First-principles data

Calculations on Ba2CaMgCd2Sb2As2 [Cm] with PET-MAD-S 1.6 (machine-learned potential) yield a shear modulus (VRH average) of 20.95 GPa, a VRH Young's modulus of 53.61 GPa, a Poisson's ratio (Hill) of 0.280, a polycrystalline P-wave velocity of 3.575 km s⁻¹, a polycrystalline transverse sound velocity of 1.978 km s⁻¹ and an elastic Debye temperature θD of 211.9 K.

Calculations on indium phosphate (InPO4) [P6222] with GW (G0W0 from HSE06) yield a calculated direct gap Eg,dir of 6.946 eV.

Calculations on Cr3As2O8 [P-1] with GGA-PBEsol (remark: not the ground state) yield an E_form of -1.28 eV/atom.

With r²SCAN, we obtain for W3NbS6Te2 [Imm2] an electronic density of states near the Fermi level (within about 0.4 eV) of 0.313 states/eV per atom.

With GGA-PBEsol, we obtain for SrHgGeSe4 [Ama2] (under an applied pressure of 1 GPa) an electron effective mass of 0.44 m_e.

Calculations on Pt6CuSb [P4/mmm] (P4/mmm order with 33% unlike pairs) with r²SCAN+SOC yield an electronic density of states near the Fermi level (within about 0.4 eV) of 0.714 states/eV per atom and a ΔE vs. Fm-3m order of -3.748 meV/atom.

Calculations on Fe5Ge [P-3m1] (biaxial ε∥ = -1%, (11-20) plane) with PET-OMat-S (machine-learned potential) yield a strain energy Es of 2.169 meV/atom and a ⟨σ∥⟩ (tension positive) of -3.040 GPa.

With r²SCAN, we obtain for RuNi12Ga3 [P4/mmm] a net magnetization of 0.37 μ_B/atom.

With r²SCAN, we obtain for MgCoPb [P4/nmm] (remark: without LO-TO splitting) a highest-frequency Γ mode without LO–TO splitting of 262 1/cm.

Calculations on Fe2Co2In [R-3m] with PET-OMat-S (machine-learned potential) (remark: without LO-TO splitting) yield a highest-frequency Γ mode without LO–TO splitting of 248 1/cm.

With PET-OMat-S (machine-learned potential), we obtain for Co3Cu2AgIn2 [R3m] a lowest ω_opt(Γ) (< 0 if imaginary) of 59.58 1/cm.

With optB88-vdW, we obtain for Tl2SnSe3 [P-1] (remark: doubtful: it includes the strain energy of another functional's geometry) an E_form of -0.41 eV/atom.

With r²SCAN+D3(BJ), we obtain for ordered MoS0.5Se0.5Te [R3m] a mh* (harmonic average over directions) of 1.063 m_e.

With PET-OMat-S (machine-learned potential), we obtain for Bi2CN2O2 [P-3m1] (biaxial ε∥ = +1.2%, (10-10) plane) a volume per atom of 16.1 Å3/atom.

Calculations on Rh3Co2 [Cmmm] with BEEF-vdW yield a net magnetization of 1.06 μ_B/atom.

Calculations on CdAu5P [P4/mmm] with GGA-PBEsol yield an E_form of 0.01 eV/atom.